First-principles data

gaseous SnF4(PMe3)⁻ (doublet, anion of: tetrafluoro(trimethylphosphine)tin) was studied in ωB97X-D3(BJ), where its maximum F-Sn-P angle equals 164 °. Within ωB97X-D3(BJ), gaseous SnF4(PMe3)⁺ (doublet, cation of: tetrafluoro(trimethylphosphine)tin) is found to have a maximum F-Sn-P angle of 179 °.